Computed values

With r2SCAN, we obtain for tetragonal Ba3Zn3N4 (space group P4/mmm, no. 123) a magnetization M of 0.00 μB per atom. Calculations on 2H-TaSe2 (space group P63/mmc) (no spin) with r²SCAN+rVV10 yield a ΔHf of -0.93 eV per atom. With r2SCAN, we obtain for cubic CuAt (space group F-43m, no. 216) a D_calc of 7.50 g cm⁻³ and an E_hull (compound itself excluded from the hull) of 62 meV/atom. With HSE06, we obtain for monoclinic MgNi7Co2O8(BO3)2 (space group P2/m, no. 10) (remark: the magnetic order is undecided) a largest atom-resolved magnetic moment of 2.96 μ_B, a magnetization of 0.10 T and an energy by which FM order is favored over the best competing order of -53 meV per magnetic atom.